We ran LDA on O₁₈Se₃Te₅ [R3] (remark: doubtful: it includes the strain energy of another functional's geometry) and found that its Te₄O₉–Se₄O₉ mixing energy (R3̄ endmembers as reference) is -31.70 meV per atom.
When O₁₈Se₇Te [R3] is calculated with PBE0 (remark: doubtful: it includes the strain energy of another functional's geometry), the Te₄O₉–Se₄O₉ mixing energy (R3̄ endmembers as reference) is -45.64 meV per atom.